Computed values

| Compound | Space group | Case | Method | Remark | Result |
|---|---|---|---|---|---|
| amorphous SiO2 with 4.1 OH/nm² | - | pentakis(dimethylamido)tantalum adsorbed on a full inhibitor layer of acetic acid (bound by AcOH + OH* → C2H3O2* + H2O; 3.4 per nm²), less one molecule per cell,, surface cell area 1.45 nm² | transition-state theory on rev-vdW-DF2//r²SCAN+rVV10 | not checked against measurements; one patch of a glass that a learned potential made; the slab has a lower form; with estimated vibrations | log10 of the first-order rate constant for molecular desorption in s⁻¹ at 150 °C 12.4 |
| amorphous Ta2O5 with 4.7 OH per nm² | - | MoO2Cl2 adsorbed on a full inhibitor layer of butanethiol (bound by BuSH + OH* → C4H9S* + H2O; 3.1 per nm²), 1.27 nm² cell | transition-state theory on optB88-vdW//r²SCAN+rVV10 | not checked against measurements; one patch of a glass that a learned potential made; the slab has a lower form; with estimated vibrations | activation energy for molecular desorption from the Arrhenius equation at 400 °C 0.90 eV; log10 of the first-order rate constant for molecular desorption in s⁻¹ at 250 °C 10.1; log10 of the first-order rate constant for molecular desorption in s⁻¹ at 400 °C 12.1 |
| gas-phase dissociative electron attachment e⁻ + GaMePh → GaMe + Ph⁻ | - | - | ωB97M-V//ωB97X-D3(BJ) | not checked against measurements | thermochemical onset at 0 K 0.70 eV |
| CH3NCH2/PtSi(011), Si-terminated, axes b < a < c | - | - | rev-vdW-DF2 | this method missed its lab check | surface binding energy of the adsorbate, E_b (negative if bound) -1.97 eV; formation energy w.r.t. CH4(g) + NH3(g) + H2(g) 1.14 eV |
| SiH2Br⁻ + I dissociation channel of electron attachment to an isolated SiH2BrI molecule | - | - | r²SCAN-D4//ωB97X-D3(BJ) | not checked against measurements | thermochemical onset at 0 K 1.20 eV |
| clean W(110) surface | - | surface W atom (bonded to 10 W, and to S of the adsorbate; level with the adsorbate-free surface's top heavy atom; one of 2 alike) beside reacted BuSH (split into C4H9S (on W) and H (on W)), surface concentration Γ = 0.88 nm⁻² | RPBE ΔSCF on r²SCAN+rVV10 geometries | its lab check passed, but had no case like this; other products may be lower | W 4f7/2 XPS peak position on a Fermi-referenced binding-energy scale calibrated with one measured line 31.19 eV; XPS chemical shift of W 4f7/2 from the substrate component -0.20 eV |
| bare monoclinic HfO2(-111) | - | surface Hf atom (bonded to 6 O, and to N of the adsorbate; 0.9 Å below the adsorbate-free surface's top heavy atom) beside reacted SiMe2(NMe2)2 (split into C4H12NSi (on Hf and O) and C2H6N (on Hf)), coverage 0.76 per nm² | r²SCAN ΔSCF on r²SCAN+rVV10 geometries | its lab check passed, but had no case like this; its calibration, in a metal, may not carry over; other products may be lower; less sure for a transition metal in a compound | Hf 4f7/2 core-level binding energy (CLBE, from the surface's pre-adsorption vacuum level, aligned to one measured peak) 21.84 eV |
| zinc(II) oxide | - | N-for-O substitution, charge +2, spin 1/2, about Cs symmetry, nucleus: Zn with 3 O at 1.95 to 1.96 Å and 1 N at 2.13 Å, 2.13 Å from the atom with the most spin, mean of 2 alike | HSE | this charge is never the stable one; the isotropic part lacks core polarization | ⁶⁷Zn isotropic hyperfine interaction A_iso 23.0 MHz; ⁶⁷Zn anisotropic hyperfine constant b (A∥ = a + 2b) 4.58 MHz |
| Sc substituting for Ga paired with O substituting for N at the 180° domain wall on (21-30) in wurtzite GaN | - | IDB* domain wall, kink-to-kink distance 2½ cells, step carried by the kinks already present, charge +1, two-site defect at (0.333, 0.667, 0) and (-0.333, 0.333, 0) of the nonpolar parent unit cell, planar defect density of 1 per 87 Å² of wall | PBEsol on r²SCAN+rVV10 geometries | not checked against measurements; uncorrected for its images' field, which can attract the wall | overall migration barrier of the domain wall past the defect in the easier direction 1.379 eV; highest overall energy barrier for domain-wall motion past the defect in the harder direction 1.409 eV |
| Sc4Ir7Ge6 | Im-3m, no. 229 | r2SCAN-relaxed structure | PBEsol + Boltzmann transport with a constant mean free path | the same calculation in r2SCAN missed its lab check | weak-field ordinary Hall coefficient at 295 K 0.194 ×10⁻¹⁰ m³/C |
| MnO2Cl⁻ + O dissociation channel of electron attachment to an isolated MnO3Cl molecule | - | - | r²SCAN-D4//ωB97X-D3(BJ) | not checked against measurements; the double hybrid and the other functionals disagree; a ground state's spin is unsure | thermochemical onset at 0 K 0.83 eV |
| amorphous In-Zn oxide (In:Zn = 1:5) | - | Zn atom (bonded to 4 O; 3.96 Å from the defect) at an O vacancy holding two H (charge +2; as one H on metal and a hydroxyl; the missing O was bonded to 3 In; nearest metals In at 2.1 Å, In at 2.2 Å, In at 2.9 Å, Zn at 3.5 Å and In at 3.6 Å) | HSE06 on r²SCAN geometries | such values missed their lab check; a learned potential made the glass | ⁶⁷Zn quadrupole coupling constant (C_Q) -5.0 MHz |
| N on O's site in amorphous In2O3 | - | at an O site originally bonded to In at 2.06 Å, In at 2.08 Å, In at 2.19 Å, In at 2.24 Å | DD-PBE0 | a learned potential made the glass; not checked against measurements, and a related check on crystals missed; a single hole may be bound too weakly; one site in one model | effective correlation energy U -0.38 eV |
| ordered Hf0.5Zr0.5O2 | Pc, no. 7 | migration of the Cu interstitial, an ordered alloy, path: the lowest for long-range travel along one line, charge +1 | r²SCAN | a rival form or path lies close; not checked against measurements | E_m(ΔV/V_0 = -1.5%, hydrostatic strain) 1.194 eV; E_m(ΔV/V_0 = +1.5%, hydrostatic strain) 1.061 eV; diffusion barrier at -2% equibiaxial strain in the (001) plane 1.286 eV; diffusion barrier at +2% equibiaxial strain in the (001) plane 0.949 eV; migration energy at -1% strain under uniaxial stress along [100] 1.192 eV; migration energy at +1% strain under uniaxial stress along [100] 1.065 eV |
| clean Ge(100)-p(2×2) with buckled dimers | - | C atom (bonded to H and 2 C) of intact adsorbed acetylacetone (enol), surface concentration Γ = 0.78 nm⁻² | HSE06 ΔSCF on r²SCAN+rVV10 geometries | - | C 1s core-level binding energy (CLBE, from the surface's pre-adsorption vacuum level, aligned to one measured peak) 288.50 eV |
| gaseous GaMeF2 | - | name: difluoro(methyl)gallium | ωB97M-V without VV10//ωB97X-D3(BJ) | not checked against measurements | mean static electronic polarizability ⟨α⟩ 5.73 Å^3 |
| clean Rh(111) surface | - | Ta atom (bonded to 5 Cl, and to 3 Rh of the surface) of intact adsorbed TaCl5, surface concentration Γ = 1.01 nm⁻² | r²SCAN+rVV10 | - | smallest bond length d(Ta–Cl) 2.36 Å; length of the longest tantalum–chlorine bond 2.60 Å; shortest Ta–Rh bond length to the surface 2.45 Å; Ta-Rh bond length to surface (max) 2.82 Å; height along the surface normal, measured from the adsorbate-free slab's topmost heavy atom 2.2 Å |
| (111) CdF2 | - | reaction Cd* + F* + Al(CH3)3(g) → Cd(CH3)* + AlF(CH3)2(g) at a top Cd atom (originally bonded to 7 F), 1.50 nm² supercell | r²SCAN+rVV10 | not checked against measurements; a state may be metastable | reaction energy of the ligand uptake step -0.03 eV |
| gas-phase reaction VOI3 → VOI2 + I | - | - | a collision-limit estimate on r²SCAN-D4//PBE0-D3(BJ) | not checked against measurements | upper-bound log10 k(p→∞) at 200 °C, with k in s⁻¹ -7.0; upper-bound log10 k(p→∞) at 300 °C, with k in s⁻¹ -2.8; upper-bound log10 k(p→∞) at 400 °C, with k in s⁻¹ 0.2 |
| amorphous InGaZnO4 with 6.9 OH/nm² | - | reaction O-SiHCl2* + H2O → O-SiHCl(OH)* + HCl (co-reactant's ligand exchange; following O-H* + SiHCl3 → O-SiHCl2* + HCl; the grafted Si is bonded to one O of the surface), 1.16 nm² supercell | r²SCAN+rVV10 | one patch of a glass that a learned potential made; the saddle covers only part of the step | ΔZPE‡ (transition state minus adsorbed state) -0.01 eV; change in the transition-state energy on including ZPE, versus separated reactants 0.11 eV |
| OH-terminated α-Al2O3(0001) with 15.3 bridging OH nm⁻² | - | band of the O-H stretch of hydrogen-bonded OH bonded to two Al (mixed with the O-H stretch of weakly hydrogen-bonded OH bonded to two Al; the highest in wavenumber of 3 such; one mode per cell) at the reacting site after the step O-H* + SiMe3Cl → O-SiMe3* + HCl, 1.4 nm² surface cell | GGA-PBEsol | the product may have lower forms | average length of the stretching bonds 0.972 Å |
| the reaction SiH2F* → SiH2* + F* on Co/Si-terminated CoSi(100) | - | - | rev-vdW-DF2 | - | d(F–Si) at the transition state for the bond being cleaved 2.08 Å; ν‡ (magnitude of the imaginary frequency, fixed slab) 163 cm⁻¹; Q_ads^TS (Bader, net) -0.37 e; zero-point vibrational energy correction to the forward reaction barrier -0.04 eV |
| gas-phase dissociative ionization e⁻ + SiMe3(SMe) → SiMe2(SMe)⁺ + CH3 + 2 e⁻ | - | - | B2GP-PLYP-D3(BJ)//ωB97X-D3(BJ) | not checked against measurements | thermochemical onset at 0 K 9.75 eV |
| gallium(III) nitride | - | Hg-for-Ga substitution, ground-state structure at each charge state q | r²SCAN | not checked against measurements | relaxation volume for q = +1, E_F at the VBM 9.8 Å^3; trace of the relaxation volume tensor for q = +1, E_F at the CBM 15.5 Å^3; biaxial strain coefficient of the formation energy ((001) plane, tensile strain positive) in charge state +1, Fermi energy at the valence-band maximum -140 meV/%; lowest slope of formation energy vs. tensile strain among defect orientations, uniaxial stress along [100], charge +1, Fermi level at the valence band maximum -47 meV/%; formation energy change per unit tensile strain under [100] uniaxial stress, highest value over orientations, q = +1, E_F at the valence band maximum -47 meV/% |
| gaseous Mo(PF3)⁻ | - | quartet, anion of: (trifluorophosphine)molybdenum | B2GP-PLYP-D3(BJ)//ωB97X-D3(BJ) | the doublet is spin-contaminated, so the true gap may differ much; a ground state's spin is unsure | doublet–quartet electronic energy gap (E_D − E_Q) 0.02 eV |
| clean C54-type TiSi2(001) in comparison with amorphous SiO2 at a surface OH concentration of 4.1 per nm² | - | initial uptake of tricarbonyl(trimethylenemethane)ruthenium after the inhibitor aniline (100 Pa; a layer with a one-molecule gap in each cell wherever it stays), under 10 Pa of precursor | transition-state theory on r²SCAN+rVV10 (no better than guessing on published processes) | this method missed its lab check on sticking probabilities; first steps on ideal surfaces, not a film's selectivity; one patch of a glass that a learned potential made; the limits are for a further step that takes 1 s or no time; the reference surface relaxed to a lower form; the slab has a lower form; this approach missed its lab check on selectivity; uptake on TiSi2(001) is rough | lower bound on log10 of the TiSi2(001):SiO2 uptake-rate ratio at 150 °C -16.1; lower bound on log10 of the TiSi2(001):SiO2 uptake-rate ratio at 250 °C -15.7; lower bound on log10 of the TiSi2(001):SiO2 uptake-rate ratio at 350 °C -15.3; upper limit of log10 of the uptake rate on TiSi2(001) over that on SiO2 at 150 °C -6.4; upper limit of log10 of the uptake rate on TiSi2(001) over that on SiO2 at 250 °C -3.8; upper limit of log10 of the uptake rate on TiSi2(001) over that on SiO2 at 350 °C -1.2 |
| gas-phase dissociation Nb(OEt)⁻ → Nb + OEt⁻ | - | - | ωB97M-V//ωB97X-D3(BJ) | not checked against measurements | energy change on dissociation at 0 K 3.28 eV |
| gas-phase dissociation PHMe2 → PHMe + CH3 | - | - | CCSD(T)//ωB97X-D3(BJ) | not checked against measurements | bond dissociation energy (BDE) at 0 K 3.05 eV |
| TaSi2 | P6222 | dissolved Ti, rich limits set by the pure elements or spontaneous vacancies, ignoring other compounds | PBEsol on r²SCAN geometries | not checked against measurements | equilibrium E_a for interstitial diffusion from the ground-state site, Ta-rich 5.52 eV; equilibrium E_a for interstitial diffusion from the ground-state site, Si-rich 7.27 eV |
| ruthenium monoaluminide | Pm-3m, no. 221 | vacancy-mediated migration of Ni, replacing ruthenium, with a ruthenium-site vacancy as its partner | RPBE on r²SCAN geometries | the same calculation in r2SCAN missed its lab check | E_a for diffusion at constant c_v 2.08 eV |
| amorphous oxide of In and Ga in the atomic ratio 1:2 | - | Ga atom (bonded to 5 O; 3.75 Å from the defect) at an O vacancy (charge +2; the missing O was bonded to 2 In and 1 Ga; nearest metals Ga at 2.1 Å, In at 2.4 Å, In at 2.7 Å, Ga at 3.0 Å and Ga at 3.4 Å) | r²SCAN | such values missed their lab check; a learned potential made the glass | ⁷¹Ga quadrupole coupling C_Q (eQV_zz/h) 23.1 MHz; electric field gradient asymmetry parameter 0.36 |
| gaseous ScMe2⁻ | - | singlet, anion of: dimethylscandium | PBE0-D3(BJ)//ωB97X-D3(BJ) | - | relative electronic energy of the triplet (singlet = 0) 0.26 eV |